DFT results

LAK on r2SCAN geometries predicts that an O atom (neighbours Zn at 1.84 Å (which has 3 O), Zn at 2.01 Å (4 O), Zn at 2.08 Å (4 O), Zn at 2.35 Å (5 O); 3.54 Å from the defect) at an O vacancy (charge +2; the missing O was bonded to 1 In and 3 Zn; nearest metals In at 2.1 Å, Zn at 2.3 Å, Zn at 2.7 Å, Zn at 3.1 Å and Zn at 3.2 Å) in amorphous oxide of In and Zn in the atomic ratio 1:3 (remark: such values missed their lab check; a learned potential made the glass) has a ¹⁷O C_Q of 3.26 MHz and an EFG tensor asymmetry of 0.30.
HSE06 on r2SCAN geometries gives an O atom (bonded to 3 In and 1 Zn; 2.73 Å from the defect) at an O vacancy holding one H (charge +1; as H on metal; the missing O was bonded to 3 In and 1 Ga; nearest metals In at 2.1 Å, In at 2.2 Å, Ga at 2.3 Å, In at 2.3 Å and Ga at 3.3 Å) in amorphous InGaZnO4 (remark: such values missed their lab check; a learned potential made the glass) a ¹⁷O C_Q of 1.28 MHz.
r2SCAN with semicore states predicts that an O atom (bonded to 2 In and 1 Ga at 1.96 to 2.11 Å) in amorphous indium gallium zinc oxide with an atomic ratio of In:Ga:Zn = 2:1:1 (quenched, defect-free, sample ID 4) (remark: such values missed their lab check; a learned potential made the glass; the sign means little, as η is near 1) has a ¹⁷O C_Q of -3.49 MHz.
LAK on r2SCAN geometries predicts that an O atom (bonded to 2 In and 1 Ga; 3.59 Å from the defect) at an O vacancy (charge 0; the missing O was bonded to 2 In and 1 Ga; nearest metals Ga at 1.5 Å, In at 1.7 Å, In at 2.7 Å, Ga at 3.1 Å and Ga at 3.2 Å) in amorphous oxide of In and Ga in the atomic ratio 1:1 (remark: such values missed their lab check; a learned potential made the glass) has a ¹⁷O C_Q of 4.13 MHz.
HSE06 on r2SCAN geometries predicts that an O atom (bonded to 2 In and 1 Zn; 3.14 Å from the defect) at an O vacancy (charge 0; the missing O was bonded to 3 In; nearest metals In at 1.6 Å, In at 2.0 Å, In at 2.3 Å, In at 3.6 Å and In at 3.6 Å) in amorphous oxide of In and Zn in the atomic ratio 2:1 (remark: such values missed their lab check; a learned potential made the glass; it may ionize in a larger cell) has a ¹⁷O C_Q of 4.65 MHz.
HSE06 on r2SCAN geometries gives an O atom (bonded to 2 Ga and 1 Zn; 3.95 Å from the defect) at an O vacancy holding one H (charge -1; as H on metal; the missing O was bonded to 2 Ga and 1 Zn; nearest metals Ga at 1.4 Å, Zn at 1.5 Å, Ga at 2.1 Å, Zn at 3.1 Å and Ga at 3.3 Å) in amorphous oxide of Ga and Zn in the atomic ratio 2:1 (remark: such values missed their lab check; a learned potential made the glass; metals trap two of the electrons, and in HSE06 such forms are almost never as stable as charge +1) a ¹⁷O C_Q of 6.13 MHz.
r²SCAN predicts that an O atom (bonded to 3 In and 1 Ga; 2.73 Å from the defect) at an O vacancy holding one H (charge +1; as H on metal; the missing O was bonded to 2 In and 1 Ga; nearest metals Ga at 1.7 Å, In at 2.2 Å, In at 2.3 Å, Zn at 2.7 Å and Zn at 3.5 Å) in amorphous indium gallium zinc oxide with an atomic ratio of In:Ga:Zn = 4:2:3 (remark: such values missed their lab check; a learned potential made the glass) has a ¹⁷O C_Q of -2.25 MHz and an EFG tensor asymmetry of 0.70.
r²SCAN predicts that an O atom (bonded to 2 In and 2 Zn; 3.68 Å from the defect) at interstitial H (charge +1; as a hydroxyl; nearest metals Zn at 2.5 Å, Zn at 2.6 Å, In at 2.8 Å, Zn at 2.8 Å and Zn at 2.9 Å) in amorphous indium gallium zinc oxide with an atomic ratio of In:Ga:Zn = 1:1:2 (remark: such values missed their lab check; a learned potential made the glass) has a ¹⁷O C_Q of -3.70 MHz and an EFG tensor asymmetry of 0.18.
HSE06 on r2SCAN geometries predicts that an O atom (bonded to 2 In and 2 Zn; to 2 In and 1 Zn without the defect; 3.32 Å from the defect) at an O vacancy (charge +2; the missing O was bonded to 1 In and 3 Zn; nearest metals Zn at 1.8 Å, Zn at 2.4 Å, Zn at 2.5 Å, Zn at 2.9 Å and In at 3.2 Å) in amorphous indium gallium zinc oxide with an atomic ratio of In:Ga:Zn = 5:1:6 (remark: such values missed their lab check; a learned potential made the glass) has a ¹⁷O C_Q of -2.15 MHz.
LAK on r2SCAN geometries predicts that an O atom (bonded to 2 In and 2 Ga at 1.88 to 2.39 Å) in amorphous In-Ga-Zn oxide (In:Ga:Zn = 2:2:1) (defect-free, quenched sample 3) (remark: such values missed their lab check; a learned potential made the glass) has a ¹⁷O C_Q of 2.42 MHz.